Q: What does r²SCAN+rVV10 give for RaRb2O2 (P-3m1)?
A: The average volume per atom is 24.9 Å3/atom.

Task: estimate the DFT (r2SCAN) result for GaAu (Pnma).
Answer: calculated density 12.48 g/cm^3, energy above the convex hull of competing phases -19 meV per atom, cohesive energy per atom 3.35 eV atom⁻¹ and density of states at the Fermi level 0.24 per eV per atom

Q: What does DFT (r2SCAN) give for Pt8NbTi (P-3m1)?
A: The calculated density is 18.39 g/cm^3, the energy above the convex hull of competing phases is 31 meV per atom, the cohesive energy per atom is 6.32 eV atom⁻¹ and the density of states at the Fermi level is 0.51 per eV per atom.

Q: What does DFT (r2SCAN) give for Si: the Si(001) surface with 1 B, 4 P and 1 H added, structure 8eb0b8?
A: The energy relative to the starting structure is -3.97 eV.

Q: What does DFT (r2SCAN) give for PdCaH2 (P4/mmm)?
A: The ΔHf is -0.61 eV atom⁻¹.

Q: What does r²SCAN+rVV10 give for L12 Al3Li?
A: The magnetization M is 0.00 μB/atom.

Task: estimate the PBEsol result for SiC: 4H-SiC with 1 B, 2 C and 1 O added, and 1 Si removed, in charge state −1, structure 45c04e.
Answer: energy relative to the starting structure -1.73 eV

Q: What does r²SCAN+rVV10 give for ordered W0.5Mo0.5O3 (Pmn21)?
A: The calculated density is 6.35 g/cm^3, the energy above the convex hull of competing phases is 49 meV per atom and the cohesive energy per atom is 6.10 eV atom⁻¹.

Q: What does r²SCAN give for GaP with 35% GaAs, doped with 10^19.3 cm⁻³ Zn, grown at 1000 °C with anion share 0.45 (remark: in holes, at the solubility limit)?
A: The log₁₀(doping limit/cm⁻³) is 20.49.

Q: What does DFT (PBE) give for the NH-bridged silicon dimer terminated by NC (left) and PH2 (right) at a strain of −1%?
A: The strain plus steric repulsion energy is 0.84 eV per dimer and the IE is 5.87 eV.

Task: estimate the DFT (r2SCAN) result for Re2LuSiC (Cmcm).
Answer: ΔHf -0.48 eV atom⁻¹

Q: What does DFT (r2SCAN) give for Ac2RuSiAs (P4/nmm)?
A: The ΔHf is -1.13 eV atom⁻¹.

Q: What does r²SCAN+rVV10, against HSE06's band edges give for the potassium vacancy (V_{K}) in antifluorite K2Se?
A: The acceptor ionization energy ΔEA from the valence band edge is 1.23 eV and the distance of the deepest charge transition level from the closer band edge is 1.23 eV.

Task: estimate the an optimally tuned hybrid (PBE-based) result for SrPtF6 (R-3).
Answer: optimally tuned short-range exact-exchange fraction 42.0 % and Wannier function spread (tuning orbital) 2.43 Å²

Q: What does DFT (r2SCAN) give for a C15 V2Zr(100) slab?
A: The surface energy per unit area is 2.10 J/m^2.

Task: estimate the DFT (r2SCAN) result for BeNiLa4 (Amm2).
Answer: average volume per atom 29.0 Å3/atom